First-principles data

[HSE06 on r2SCAN geometries] a-GaZnO (Ga:Zn = 5:1), Ga atom (bonded to 5 O at 1.90 to 1.96 Å) (the lower in coupling of 2 such), quenched, defect-free, sample ID 4 (remark: such values missed their lab check; a learned potential made the glass): ⁷¹Ga C_Q = 5.4 MHz
[PBEsol on rescaled r2SCAN geometries] Si2Ti [No. 63], freestanding [100]-oriented nanowire, 1.47 nm in diameter,, wire stoichiometry Ti14Si28, 42 atoms in the 1D unit cell (remark: functionals differ widely on its moments; its moments gain little, and may vanish with more k-points): density of states at the Fermi level = 0.585 states/(eV atom)
[r2SCAN molecular dynamics] non-crystalline InGaZnO4 with OH, rearranged, then with added HF at an areal density of 5.2 nm⁻², recoil ejection of F from the surface, F atom 0.69 Å below the topmost atom, with 1 F-Zn bond to the surface, 6.383 eV recoil along the outward surface normal, 1.16 nm² cell, 0 K, single trajectory (remark: the fragment may still share charge with the slab where its flight was stopped; a learned potential made the glass): outward z-displacement of F at time 6.78 fs = 0.54 angstrom, outward z-displacement of F at time 13.95 fs = 1.08 angstrom, outward z-displacement of F at time 20.32 fs = 1.52 angstrom, outward z-displacement of F at time 28.45 fs = 2.06 angstrom, outward z-displacement of F at time 37.25 fs = 2.58 angstrom, outward z-displacement of F at time 46.25 fs = 3.06 angstrom
[HSE] HfO4Si [No. 141], N incorporated on the O sublattice adjacent to Y incorporated on the Hf sublattice, minimum-energy configuration at every charge state (remark: the pair may not be bound; the supercell may bias an open shell's anisotropy; not checked against measurements): (-1/-2) charge transition level above the VBM at -1.5% hydrostatic volume change = 3.161 eV, (-1/-2) charge transition level above the VBM at +1.5% hydrostatic volume change = 3.097 eV, (-1/-2) charge transition level above the VBM at -2% biaxial strain in the (001) plane = 3.117 eV, (-1/-2) charge transition level above the VBM at +2% biaxial strain in the (001) plane = 3.112 eV, thermodynamic transition level (-1/-2) relative to the valence band maximum, uniaxial stress along [100] giving -1% strain, energetically preferred orientation = 3.146 eV, thermodynamic transition level (-1/-2) relative to the valence band maximum, uniaxial stress along [100] giving +1% strain, energetically preferred orientation = 3.145 eV
[ωB97M-V//ωB97X-D3(BJ)] the gas-phase ligand exchange SnH(CH3)3 + SiH4 → SnH2(CH3)2 + SiH3CH3: Eckart tunneling coefficient of the highest-lying transition state at 100 °C = 1.1, Eckart tunneling coefficient of the highest-lying transition state at 200 °C = 1.1, Eckart tunneling coefficient of the highest-lying transition state at 300 °C = 1.1, Eckart tunneling coefficient of the highest-lying transition state at 400 °C = 1
[ωB97M-V//ωB97X-D3(BJ)] CoH(PF3)3···NH3 precursor complex on the gas-phase oxidative-addition pathway to CoH2(NH2)(PF3)3, in the singlet electronic state (remark: not checked against measurements): H(298 K) − ΣH(free reactants, 298 K) = -139.1 kJ/mol
[r²SCAN] Si2Zr [No. 63], freestanding 3.22 nm thick membrane with (010) surface orientation, made, atomic layers: 21, termination: Si on Zr (both faces), unrelaxed first interlayer spacing: 2.14 Å, temperature: 300 K, current direction: [100] (remark: not checked against measurements): ballistic Landauer conductance per unit width at μ − E_F = -0.2 eV = 15.2 G₀/nm, ballistic Landauer conductance per unit width at μ − E_F = -0.1 eV = 14.7 G₀/nm, ballistic Landauer conductance per unit width at μ − E_F = +0.1 eV = 15.1 G₀/nm, ballistic Landauer conductance per unit width at μ − E_F = +0.2 eV = 17.3 G₀/nm
[r2SCAN+rVV10] monoclinic HfO2, space group P21/c, doped with scandium (6.25% of cation sites) and containing 1.56% compensating oxygen vacancies, film constrained in plane to the (001) net of the polar phase, biaxially strained by 0%, own lowest-energy orientation, alloy modeled by one Hf30Sc2O63 SQS: σ_∥ (mean in-plane stress, tensile positive) = -0.8 GPa
[r2SCAN+rVV10//rev-vdW-DF2] (CH3)3CNH2 adsorbed on Mo(110) already carrying 10.7 F adatoms per square nanometre, surface cell area 1.12 nm² (remark: the same calculation in rev-vdW-DF2 missed its lab check on clean surfaces; the layer rearranges into a higher form than its reference, and a lower one may exist; the layer has a lower arrangement that the search missed): adsorption energy (negative values indicate binding) = -1.59 eV, adsorption energy penalty vs. the clean surface (positive = weaker binding) = -0.10 eV
[LDA + Landauer transport] Ni at the Σ9 (221)[1-10] symmetric tilt grain boundary in fcc Rh, taking the place of rhodium atoms, 2.31 solute atoms per square nanometre (remark: the same calculation in r2SCAN missed its lab check on pure metals' clean boundaries; what a magnetic solute adds depends strongly on the functional; the functionals differ on the solute's moment; may not be converged; its magnetic state is unsure): spin-up specific resistance = 0.896 fΩ m², spin-down specific resistance = 0.896 fΩ m²
[HSE06 on r2SCAN geometries] non-crystalline In–Ga–Zn oxide with [In]:[Ga]:[Zn] = 2:1:3, H atom (neighbours Zn at 1.67 Å (which has 3 O), Ga at 1.81 Å (4 O); nearest O at 2.37 and 2.53 Å) at interstitial H (charge -1; as H on metal; nearest metals Zn at 1.7 Å, Ga at 1.8 Å, In at 2.6 Å, Ga at 3.0 Å and Zn at 3.0 Å) (remark: such values missed their lab check, which had only other elements; a learned potential made the glass; usually not the lowest form at this charge): C_Q (e²qQ/h) of ²H = 0.074 MHz, quadrupolar asymmetry parameter η_Q = 0.05
[r2SCAN + Boltzmann transport] BePd3 [No. 63] (remark: this method missed its lab check): electron mean free path λ along a at 295 K, from the ρλ product and the phonon-limited resistivity = 25.8 nm, electron mean free path λ along b at 295 K, from the ρλ product and the phonon-limited resistivity = 22.5 nm, electron mean free path λ along c at 295 K, from the ρλ product and the phonon-limited resistivity = 19.4 nm, current-weighted electron mean free path along the a axis at 295 K = 27.3 nm, current-weighted average electronic mean free path in the b direction at 295 K = 23.5 nm, current-weighted average electronic mean free path in the c direction at 295 K = 20.5 nm
[optB88-vdW//rev-vdW-DF2] dissociation of adsorbed Si3H8 into adsorbed SiH3SiH2 and SiH3 on the Si-terminated (112) surface of tetragonal WSi2 carrying 4.0 N(CH3)2 per nm², surface cell area 1.24 nm² (remark: not checked against measurements): reaction energy relative to isolated adsorbed species, without coadsorbate interactions = -0.59 eV
[optB86b-vdW on r2SCAN geometries] NiSi2 [No. 225], diffusion of interstitial Ag (remark: not checked against measurements): activation energy for migration in three dimensions = 0.89 eV, transition-state solution energy of Ag, highest saddle, vs. elemental bulk Ag = 4.89 eV
[ωB97X-D3(BJ)] isolated-molecule (gas-phase) reaction Al(CH3CH(CH3)O)(CH3)2 + HI → Al(CH3CH(CH3)O)(CH3)I + CH4: new Al–I bond length in the first product = 2.46 angstrom, BO_Mayer(Al–I) of the new bond in product 1 = 1.15, Hirshfeld atomic charge of aluminum in product 1 = 0.55 e, H–C internuclear separation for the new bond in the second-listed product = 1.10 angstrom, H-C Mayer BO (bond formed, product 2) = 1.00
[HSE06 ΔSCF] orthorhombic-phase (100) HfO2 on top of a-Al2O3, O atom (bonded to 3 Al at 1.76 to 1.87 Å; 4.9 Å into the amorphous Al2O3 from the interface) in a stack (remark: atoms' shifts narrowly missed their lab check; one small model of the interface): ΔE_B(O 1s) referenced to the average line position inside the a-Al2O3 layer = -0.49 eV
[HSE] zinc-blende BP, Ag incorporated on the B sublattice: PL FWHM (300 K, hole capture, initial charge -1) = 0.23 eV
[HSE] monoclinic ZrO2 [P21/c], Hf on Zr's site next to Mg on Zr's site, charge -1, spin 1/2, about C1 symmetry, nucleus: Mg with 6 O at 2.02 to 2.24 Å, part of the defect, 2.18 Å from the atom with the most spin (remark: this charge is never the stable one; the isotropic part lacks core polarization): isotropic hyperfine constant a(²⁵Mg) = 1.98 MHz, axial component b of the ²⁵Mg hyperfine tensor (A_∥ = A_iso + 2b) = -0.25 MHz
[HSE] diamond-cubic Ge [No. 227], N substitutional adjacent to the vacancy, at the measured lattice, charge -2, spin 1/2, about Cs symmetry, nucleus: Ge with 4 Ge at 2.45 to 2.47 Å, 4.28 Å from the atom with the most spin, mean of 2 alike (remark: probably depends on the cell's size; sensitive to the k-mesh; the isotropic part lacks core polarization): ⁷³Ge A-tensor principal component with the smallest absolute value = -4.21 MHz, intermediate-magnitude principal value of the ⁷³Ge hyperfine tensor = -4.33 MHz, principal component of A(⁷³Ge) with the largest absolute value = -8.03 MHz
[LAK on r2SCAN geometries] a-GaZnO (Ga:Zn = 1:5), Zn atom (bonded to 3 O; to 4 O without the defect; 3.70 Å from the defect) at interstitial H (charge -1; as a hydroxyl; nearest metals Zn at 2.5 Å, Zn at 2.5 Å, Zn at 2.8 Å, Zn at 2.9 Å and Ga at 3.0 Å) (remark: such values missed their lab check; a learned potential made the glass; metals trap two of the electrons, and in HSE06 such forms are almost never as stable as charge +1; includes a lasting rearrangement of the glass; the sign means little, as η is near 1): ⁶⁷Zn quadrupolar coupling constant C_Q = 19.8 MHz
[r2SCAN ΔSCF on r2SCAN+rVV10 geometries] Ru(0001) with one hcp-bound O atom per four top-layer Ru atoms (2×2 periodicity), C atom (bonded to H and 2 C; one of 9 alike) of intact adsorbed Mo(C6H6)2, adsorbed at an areal density of 0.99/nm² (remark: not checked against measurements; partly dissociated, with a bond stretched by over 18%; at best metastable, as a reacted form is lower; a bond of the surface opens): core-level C 1s binding-energy shift (relative to C bonded to H, 2 C and Mo in gaseous Mo(C6H6)2, after adding the adsorbate-free surface's work function) = -0.57 eV, initial-state part of the C 1s shift (relative to C bonded to H, 2 C and Mo in gaseous Mo(C6H6)2, after adding the adsorbate-free surface's work function) = 1.55 eV, final-state (screening) part of the C 1s shift (relative to C bonded to H, 2 C and Mo in gaseous Mo(C6H6)2, after adding the adsorbate-free surface's work function) = -2.12 eV
[G0W0@ωB97X-D3(BJ)//ωB97X-D3(BJ)] gaseous SiMe2I, name: iododimethylsilicon (remark: not checked against measurements): electron binding energy of occupied level 13, numbered downward from the highest with degenerate levels taken together = 22.6 eV, electron binding energy of occupied level 14, numbered downward from the highest with degenerate levels taken together = 23.1 eV
[PBE0-D3(BJ)//ωB97X-D3(BJ)] the reactant complex of the gas-phase abstraction Ti(CH3)Cl3 + OH → Ti(CH2)Cl3 + H2O, doublet (remark: not checked against measurements): H(298 K) − ΣH(free reactants, 298 K) = -90.9 kJ/mol
[r2SCAN+rVV10] a single Nb adatom at a B step (with a triangular microfacet) of Ir(111) (remark: this method missed its lab check on barriers; the program warned about an electronic state): E_d on the upper terrace (hop mechanism) = 0.491 eV, step-edge crossing barrier for a downward hop, referenced to the adatom at the upper edge = 0.857 eV, E_a for step descent by exchange (initial state at the upper step edge) = 0.447 eV